Computed values

DFT (r2SCAN) run on RbKBa5MgFe4W2O19 (P3m1) finished: bulk elastic modulus = 103 GPa
DFT (r2SCAN) run on Ba2SnO3 (barium tin oxide) (P21/c) finished: volume per atom = 21 Å³/atom
DFT (r2SCAN) run on SrCuO2 (Cmcm) finished: density ρ = 5.34 g/cc, E_compound − E_competing phases = -10 meV atom⁻¹, atomization energy per atom = 4.78 eV/atom; vs experiment: density 5.32 g/cm³ (single crystal, X-ray density)
r2SCAN+rVV10 run on Cr2ZrGeS6 (Fdd2) finished: volume per atom = 20 Å³/atom
hybrid DFT (HSE06) run on HgCdO2 (mercury cadmium oxide) (C2/m) finished: calculated Eg^dir = 1.99 eV
DFT (r2SCAN) run on ScGa3N4 (scandium gallium nitride) (Cmc21) finished: formation energy per atom = -1.0 eV/atom
r2SCAN+rVV10 run on BiTe2 (bismuth telluride) (P1), non-spin-polarized finished: calculated electronic band gap = 0.1 eV
DFT (r2SCAN) run on MnTiN2 (Pna21) finished: first-step O2 uptake by mass = 2.4 %